Computed values

## orthorhombic CaTiO3 (Pnma), element: O, temperature: 1200, vacancies: 2
PET-MAD, by classical dynamics results
log10 of O's tracer diffusion coefficient (or its upper limit) at 1200 K with 2% of its sites empty, in dynamics under a universal potential: -6.47 cm²/s
log10 of O's ionic conductivity (or its upper limit) at 1200 K with 2% of its sites empty, in dynamics under a universal potential: -0.99 S/cm
activation energy of O's diffusion with 2% of its sites empty, in dynamics under a universal potential: 0.46 eV